First-principles data

| compound | symmetry | method | result |
|---|---|---|---|
| hexagonal ScGaAl | P63/mmc | DFT (r2SCAN) | unscreened Drude plasma energy 4.66 eV; unscreened plasma energy (minimum over polarisation directions) 3.89 eV; lowest plasmon frequency 15.05 eV; plasmonic figure of merit −ε′/ε″ at 633 nm 0.04; solar absorptance α_s (opaque) 43 %; visible transmittance T_vis at a film thickness of 10 nm 25 % |
| tetragonal CoNi2PdN | P4/mmm | DFT (r2SCAN) | average interband ε₂ between 800 and 2500 nm 34 |
| monoclinic Rb2Cd2Te2Se | C2/m | r2SCAN+rVV10 | effective mass of electrons along the crystallographic b axis 0.20 m_0; electron mass in a direction 9° away from the perpendicular to the b–c plane 0.25 m_0; m_e* at 9° from c 0.44 m_0 |
| monoclinic Na2Pd(SeO3)2 | C2/m | r2SCAN shifted to the HSE06 gap | threshold energy for direct absorption of 1 per micrometer 3.58 eV; calculated absorption onset relative to the band gap 0.10 eV; threshold energy for direct absorption of 10 per micrometer 3.81 eV; direct absorption coefficient at 589 nm 0.00 per μm; ideal solar conversion efficiency of a 0.5 micron thick PV cell without phonon-assisted absorption 0.9 % |
| orthorhombic ZnAl2 | Pnma | DFT (r2SCAN) | L* value 94; colour parameter a* -2; CIELAB b* -2; chroma in the CIE L*a*b* colour space 3 |
| monoclinic Ag3Mn2Cl8 | C2/m | r2SCAN+U+rVV10 | intraband plasma frequency 0.96 eV; Fermi velocity v_F (rms) 1.37 ×10⁵ m/s; product of resistivity and mean free path 85.7 ×10⁻¹⁶ Ω m²; smallest principal plasma frequency 0.22 eV; ħω_p (max) 1.31 eV; best-axis ρλ 55.6 ×10⁻¹⁶ Ω m² |
| C6H5IN2O2 | P-1 | hybrid DFT (HSE06) | calculated E_gap 2.3 eV |
| monoclinic MgCoBr4 | C2/m | r2SCAN+U+rVV10 | conduction-band mass along the layers 31 m_0; density-of-states mass of conduction electrons 18 m_0; effective density of states for electrons at room temperature 2e+21 per cm³; energy separation to the next conduction band of the same spin 0.45 eV; hole effective mass 1.2 m_0; in-plane hole effective mass 0.91 m_0 |
| orthorhombic NpBPO | Pmc21 | hybrid DFT (HSE06) | calculated E_gap 0.0 eV |
| tetragonal V3MnRu2 | P4/mmm | DFT (r2SCAN) | ρλ along the worst axis 12.4 ×10⁻¹⁶ Ω m²; current spin polarization 29 % |
| Ba4Y2Cu6O13 | Fmmm | DFT (r2SCAN) | m_e* 1.00 m_0 |
| trigonal Ba3U2VO9 | P-3m1 | r2SCAN+U | energy above hull (E_hull) 7 meV per atom; ρ 7.63 g/cm3 |